Calculated properties

optB88-vdW gives CrCu3Te2Se2 [No. 35] (remark: doubtful: it includes the strain energy of another functional's geometry) a mixing enthalpy with respect to P-43m CrCu3Se4 and P-43m CrCu3Te4 of -0.112 meV atom⁻¹.